Computed values

crystal	symmetry	system	method	remark	result
rhombohedral Sr2CuO2At	R-3m, no. 166	Ni-for-Cu substitution, 1/4 substitution	r²SCAN	-	net spin magnetisation per cell 1 μB; maximum local spin moment 0.840 μB
MgCdZnSe3	P3m1	(11-20) surface, 10.4 Å film	r²SCAN	-	EA 3.77 eV
tetragonal sodium tantalum sulfide Na3TaS4	I-42m, no. 121	(100) facet, 6.2-Å-thick slab	r²SCAN	-	surface energy γ 0.22 J/m²
monoclinic lithium tin bismuth selenide LiSn2BiSe4	P2/m, no. 10	neutral antisite Bi on the Sn sublattice (site 1 of 2), periodic cell with 32 atoms	HSE06	-	calculated energy gap between occupied and unoccupied states 0.000 eV
tetragonal francium lithium magnesium telluride FrLiMgTe2	I-4m2, no. 119	neutral antisite Mg on the Li sublattice, periodic cell with 25 atoms	r²SCAN	-	average outward relaxation of the first-neighbor shell around the defect -0.020 angstrom; maximum displacement of a host atom from its unrelaxed position 0.089 angstrom
Ti2CuAl3	P63/mmc	(10-10) surface, 13.3 Å film	GGA-PBEsol	-	mean density of states in a window of roughly ±0.2 eV centred on EF 0.870 states/eV per atom; spin polarization P close to the Fermi level -9.56 %; maximum local spin moment 0.517 μB
triclinic zirconium molybdenum tungsten oxide Zr2MoW3O16	P1, no. 1	-	r²SCAN	-	median energy of optical transitions 7.364 eV; mixing energy relative to ZrMo2O8 and ZrW2O8 in the C2/c structure 1.151 meV/atom
tetragonal Cs2ReFBr5	I4mm, no. 107	(100) facet, 11.2-Å-thick slab	r²SCAN	not the ground state	magnetization M 0.33 Bohr magnetons per atom
trigonal tungsten titanium molybdenum sulfide WTiMo2S8	P3m1, no. 156	-	r2SCAN+D3(BJ)	-	mean density of states in a window of roughly ±0.4 eV centred on EF 0.143 states/eV per atom
Ba2CdB2O6	-	(100) film, about 8 Å thick, with Pb for the outermost Ba	HSE12s	-	ionization potential (IP) 6.44 eV
monoclinic NbW2S5Te	Cm, no. 8	two-dimensional (2D) nanosheet, 1L nanosheet	r2SCAN+D3(BJ)	doubtful	workfunction 5.34 eV
tetragonal Nb-Cr-Mn compound Nb5CrMn4	P4/mmm, no. 123	(101) facet, 11.9-Å-thick slab	GGA-PBEsol	-	mean density of states in a window of roughly ±0.2 eV centred on EF 0.761 states/eV per atom; spin polarization P close to the Fermi level 0.34 %; maximum local spin moment 3.587 μB